Simulation summary

WC predicts that ZrTaMo (space group Cmmm, no. 65) has a N(E) within ~0.2 eV of EF of 1.147 states/eV per atom. optB88-vdW predicts that a (001) slab of bcc Fe (d_slab = 9.8 Å) has a N(E) within ~0.2 eV of EF of 1.256 states/eV per atom, a spin polarisation of the electronic states near the Fermi level of -6.41 % and a largest atomic spin magnetic moment of 2.834 μ_B. WC gives L12 TaCo3 (space group Pm-3m, no. 221) a N(E) within ~0.2 eV of EF of 0.943 states/eV per atom and a mean Fermi velocity ⟨vF⟩ of 2.587 10⁵ m/s. r2SCAN+rVV10 predicts that PtNi2CuAl6 (space group P3m1, no. 156) has a N(E) within ~0.2 eV of EF of 0.202 states/eV per atom. DFT-PBEsol predicts that a (10-11) film of Li3Al2 (about 11 Å thick ({411} on the underlying cubic axes), with Zn for the outermost Li) has a N(E) within ~0.2 eV of EF of 0.257 states/eV per atom. PBE+SOC gives a (110) slab of rock-salt InP (space group Fm-3m, no. 225) (d_slab = 3.9 Å) a N(E) within ~0.2 eV of EF of 0.269 states/eV per atom. DFT-PBE predicts that TiVSi4 (space group Amm2, no. 38) has a N(E) within ~0.2 eV of EF of 0.519 states/eV per atom. DFT-PBE gives a (001) slab of FeB (space group Cmcm, no. 63) (d_slab = 7.4 Å) a N(E) within ~0.2 eV of EF of 0.818 states/eV per atom, a spin polarisation of the electronic states near the Fermi level of -54.15 % and a largest atomic spin magnetic moment of 1.757 μ_B. DFT-r2SCAN gives a (10-10) slab of palladosilicide (Pd2Si) (d_slab = 11.1 Å) a N(E) within ~0.2 eV of EF of 0.237 states/eV per atom. DFT-PBEsol predicts that a (11-20) slab of Si2CGe (space group P3m1, no. 156) (d_slab = 5.1 Å) has a N(E) within ~0.2 eV of EF of 0.435 states/eV per atom. rev-vdW-DF2 gives IrNiGeSi (space group Pmc21) a N(E) within ~0.2 eV of EF of 0.322 states/eV per atom. DFT-PBEsol predicts that the (010) surface of WMo (space group Pmm2) (20.0 Å film) has a N(E) within ~0.2 eV of EF of 0.643 states/eV per atom.